Nb1 P2 S6 V1 (C2)
functional: DFT-r2SCAN
maximum on-site magnetic moment: 2.12 μB
magnetic polarization J: 0.00 T